With DFT (PBEsol), we obtain for ordered Mg4Ag3Al0.5Ga0.5 [I4/mmm, tetragonal] a volume per atom of 18 Å^3/atom. With r2SCAN+rVV10, we obtain for Cr2OSeBr2 [Pmmn, orthorhombic] (under 1 GPa) a highest spin magnetic moment among all atomic sites of 2.876 μ_B.